Ba₂LaTaO₆ in C2/m ((001) biaxial strain, ε = -1%) was studied in DFT (r2SCAN), where its static dielectric constant equals 35. Measurements on unstrained Ba(La0.5Ta0.5)O3 (alloy) find a static permittivity of 37 (ceramic, microwave).

Within WC, Cs₃H₂F in P3̄m1 is found to have a hole mass (harmonic mean over directions) of 1.528 m_e.

Within r2SCAN+rVV10, ScRuNiGa in F4̄3m is found to have a formation energy of -0.6 eV/atom.

Within BEEF-vdW, Mg₂ScPd₃ in P4/mmm (remark: without LO-TO splitting) is found to have a highest zone-center phonon of 283 cm-1.

Within DFT (r2SCAN), K₂Li₂TiSe₄ in C2/m is found to have a volume of 23 Å³/atom.

Within DFT (r2SCAN), In8SnPb in C2/m (remark: doubtful: two programs disagree under PBEsol) is found to have a lattice constant a of 28.21 Å.

Within TM, BaNi₃Ag₂ in P6/mmm (using the BaPt₃Ag₂ cell parameters) is found to have a density of states within about 0.2 eV of the Fermi level of 0.919 states/eV per atom, a spin polarisation near the Fermi level of -58.12 % and a largest spin moment on one atom of 0.275 μB.

Within PET-OMAD-S (machine-learned potential), Be4IrGa in F-43m is found to have a formation energy of -0.4 eV/atom.

Within RPA@r2SCAN, NbIrAl₂ in P4/mmm is found to have a formation energy of -0.7 eV/atom.

Within CAM-B3LYP, SnO₂ in Pbca ((001) biaxial strain, ε = +1%) is found to have an energy relative to the unstrained cell of 2.294 meV/atom and a mean in-plane stress, positive in tension of 3.278 GPa.

CsRb2GaF6 in P-1 was studied in DFT (r2SCAN), where its mean electronic relative permittivity equals 2.088 and its long-wavelength refractive index (mean over directions) equals 1.445.

Mg₅Se₄Te in R3m was studied in DFT (LDA), where its formation energy equals -1.1 eV/atom.

Ag₄CaP₂ in R3̄m was studied in PET-OMat-S (machine-learned potential), where its formation energy equals -0.3 eV/atom.

Within DFT-PBEsol, Mg₃Y₆Cu₂Ni in Cmmm is found to have a bulk modulus of 52 GPa.

Mn2AlPb in I4mm was studied in DFT (r2SCAN), where its density of states within about 0.2 eV of the Fermi level equals 0.721 states/eV per atom and its mean Fermi velocity equals 1.956 10⁵ m/s.

Within DFT (LDA), SiGeS₂Se₂ in P2₁ is found to have a formation energy of -0.4 eV/atom.